First-principles data

C10H10Br2Cl4CuN2 [No. 2] | r2SCAN+rVV10 | minimum nitrogen–hydrogen bond distance d_min 1.03 angstrom | minimum hydrogen–carbon bond distance d_min 1.08 angstrom | smallest carbon–carbon separation d_min 1.38 angstrom | minimum carbon–bromine bond distance d_min 1.87 angstrom | minimum hydrogen–chlorine bond distance d_min 2.14 angstrom | minimum copper–chlorine bond distance d_min 2.23 angstrom
KH3S [No. 26] | r2SCAN+rVV10 | smallest hydrogen–hydrogen separation d_min 0.75 angstrom | minimum hydrogen–sulfur bond distance d_min 1.36 angstrom | minimum potassium–hydrogen bond distance d_min 3.00 angstrom